MgHgTe2 (I-42d), temperature: 900, bands: hse06, carriers: electrons, doping: 19
functional: r2SCAN's bands fitted to HSE06's (with spin-orbit coupling)
HSE06 band gap of the underlying bands, including spin–orbit coupling: 1.29 eV

intermetallic SrMgGa4 (P6/mmm, no. 191)
functional: r2SCAN meta-GGA
mean atomic volume: 21.2 A^3/atom

CuGe2As3 (Cc, no. 9)
functional: Meep, on r2SCAN+rVV10
contrast of the reticle's dense line/space pattern: 92.5 %
mask-induced best-focus difference between two pitches: 10.3 nm

Ag2SiSe3(100) surface (Cmc2_1, no. 36)
functional: r2SCAN meta-GGA
surface energy σ: 0.12 J/m²

yttrium nitride (Y4N3) (R-3m, no. 166)
functional: r2SCAN with the coupling to phonons
Sommerfeld coefficient γ (r2SCAN, SOC-corrected where applicable): 4.17 mJ/(mol K²)

potassium cadmium bromide (KCd2Br5) (P2_1/m, no. 11)
functional: G0W0@r2SCAN (with r2SCAN's spin-orbit coupling added)
theoretical lowest direct G₀W₀ quasiparticle gap including SOC: 4.97 eV
lowest direct bandgap relative to the fundamental bandgap (one-shot GW with spin-orbit interaction): 0.13 eV

strontium lutetium copper sulfide (SrLuCuS3) (Cmcm, no. 63)
functional: a photodiode's simulation (drift-diffusion, with HSE06's gap and AMSET on r2SCAN's bands)
η × f_3dB: 0.00 GHz

lutetium beryllium germanide (LuBeGe) (P-6m2, no. 187)
functional: r2SCAN+rVV10
density ρ: 8.53 g/cc
E_hull (compound itself excluded from the hull): -76 meV/atom
atomisation energy per atom: 4.89 eV per atom
total DOS at the Fermi energy: 0.32 per eV per atom

MnPt2Au (P4/mmm)
functional: r2SCAN meta-GGA
ΔHf: -0.41 eV per atom

Ta3AlB8 (P6/mmm)
functional: r2SCAN meta-GGA
intermediate-to-maximum principal plasma frequency ratio: 1
solar-weighted absorptance of a planar surface: 36 %
visible light transmission (VLT) at 10 nm film thickness: 22.8 %
negative of the ratio of the real to the imaginary part of the permittivity at 555 nm: 0.26
R(555 nm): 57 %
variation of reflectance R with polarisation at 555 nm: 7 points

antiperovskite AlLu3C
functional: first-order quasi-harmonic phonons in HSE06 (with r2SCAN's k-mesh correction)
HSE06 volume at 300 K including vibrational effects: 21.61 A^3/atom
degree of cancellation of the positive part of the thermal expansion by negative-γ phonon modes at 300 K with the HSE06 hybrid functional: 0.00 %

potassium mercury tin selenide (K2HgSnSe4) (I-42m, no. 121)
functional: r2SCAN meta-GGA
lattice contribution to the thermal conductivity at 300 K, maximized over direction (Boltzmann equation, r2SCAN functional): 1.15 W/(m·K)

iron gallium germanide (FeGaGe) (Fddd, no. 70)
functional: r2SCAN meta-GGA
ΔHf: 0.03 eV per atom

InZnAsTe (Pmn2_1, no. 31)
functional: HSE06 hybrid DFT
theoretical minimum direct band gap: 1.13 eV
theoretical band gap including spin-orbit coupling: 0.93 eV
density ρ: 5.53 g/cc
E_hull (compound itself excluded from the hull): 11 meV/atom

ScPtCu2 (I4/mmm)
functional: r2SCAN, harmonic
lowest zone-center optical phonon frequency from r2SCAN (imaginary modes shown as negative): 131 1/cm
r2SCAN wavenumber of the highest optical mode at Γ excluding the non-analytical term: 254 1/cm
softest cell-doubling zone-boundary phonon in r2SCAN (imaginary frequencies given as negative): 66 1/cm
largest imaginary phonon frequency (r2SCAN, given as negative, 0 if none): 0 1/cm
maximum phonon frequency (r2SCAN): 287 1/cm
mode-averaged phonon frequency ω_avg from the r2SCAN meta-GGA: 156 1/cm

Fe8Zn (I4/mmm)
functional: r2SCAN meta-GGA
largest site-resolved magnetic moment: 2.81 μB
μ_0M_s: 2.29 T
Fermi-level spin polarization magnitude: 49 %
magnetic energy difference ΔE = E_other − EFM (lowest-energy other order): 230 meV per magnetic atom

intermetallic MnFeAl4 (P4/mmm, no. 123)
functional: r2SCAN, with independent particles
optical constant k of the film at 248 nm: 2.93
248 nm refractive index (RI) of the film: 2.32

strontium scandium chromium oxide (Sr3ScCrO6) (R-3c, no. 167)
functional: r2SCAN+U
incompressibility: 122 GPa

La12Ni6Pb (Im-3), (211) surface, no spin
functional: r2SCAN meta-GGA
surface energy σ: 0.86 J/m²

calcium niobium oxide (CaNb2O4) (Pbcm, no. 57)
functional: a fit to the RPA's screening (on r2SCAN's bands)
inverse range of the dielectric screening: 1.39 Å⁻¹

calcium rhodium silicide (Ca2Rh3Si) (R-3m, no. 166)
functional: r2SCAN, from the optical spectrum
Drude plasma frequency: 4.28 eV

magnesium zinc telluride (Mg3ZnTe4) (P-43m, no. 215), temperature: 900, bands: hse06, carriers: holes, doping: 19
functional: phonons at Γ and the response to a field (r2SCAN+rVV10)
DC dielectric constant specified in the AMSET settings: 8.0
effective polar optical phonon energy: 32 meV

Sc2SiSe (I41/amd), (001) surface
functional: r2SCAN+rVV10
surface energy σ: 0.93 J/m²

intermetallic LuCo3Be2(11-22) surface (P6/mmm, no. 191)
functional: DFT (PBEsol)
electron work function: 4.19 eV